Simulation summary

With PET-OMat-S (machine-learned potential), we obtain for ScNiCoIn in F-43m (in the ScIrCoIn lattice) a lowest zone-center optical phonon frequency (negative if imaginary) of 135.8 cm-1.